Within r2SCAN, LaPdPtGa2 in P4/nmm is found to have a ρλ along the worst axis of 37.9 ×10⁻¹⁶ Ω m².